DFT results

When an O atom (bonded to 1 In and 2 Ga; 3.12 Å from the defect) at an O vacancy holding two H (charge +2; as one H on metal and a hydroxyl; the missing O was bonded to 2 Ga and 1 Zn; nearest metals Ga at 1.8 Å, Ga at 1.9 Å, Zn at 2.5 Å, Zn at 3.9 Å and Ga at 3.9 Å) in amorphous InGaZnO4 is calculated with r2SCAN (remark: such values missed their lab check; a learned potential made the glass), the NQCC C_Q for ¹⁷O is 5.48 MHz and the asymmetry parameter η of the electric field gradient tensor is 0.41.